Calculated properties

CuSnAs2 (space group I-42d) by rVV10 (remark: doubtful: it includes the strain energy of another functional's geometry) => E_f 0.02 eV per atom
HfTiAg₄Al₂ (space group P6̄m2) by r²SCAN+SOC => E_f -0.02 eV per atom
Pt₂IrAg (space group Pmmm) by r²SCAN => E_f 0.14 eV per atom
RbAgMgCl₄ (space group I4mm) by r²SCAN => E_f -1.65 eV per atom
Pd₃TeS₄Se (space group R3) by optB88-vdW => E_f -0.34 eV per atom
CaMg₃ (space group P6₃/mmc) by PET-OMAD-S (machine-learned potential) => E_f -0.06 eV per atom
indium niobate (space group Cmmm) by GGA-PBEsol => E_f -2.25 eV per atom
Lu2PtAl3 (space group R-3m) by GGA-PBEsol => E_f -0.79 eV per atom
Ti₃MoAl₂ (space group P4/mmm) by HSE (remark: doubtful: it includes the strain energy of another functional's geometry) => E_f -0.38 eV per atom
RbCa₄P₂As (space group P4/mmm) by AM05 => E_f -0.83 eV per atom
Sn2ZnN (space group C2/m) by r²SCAN => E_f 0.45 eV per atom
MgPtZn (space group Pm) by GGA-PBEsol => E_f -0.52 eV per atom
TaMoS₃Te (space group P3m1) by HSE06+D3(BJ) => E_f -0.89 eV per atom
AgInSTe (space group Cc) by r²SCAN+SOC => E_f -0.46 eV per atom
PbZn₃Hg₂S₅Se (space group Cm) by GGA-PBEsol => E_f -0.50 eV per atom
B₂Al₄N₃As₃ (space group P3m1) by r²SCAN => E_f -0.34 eV per atom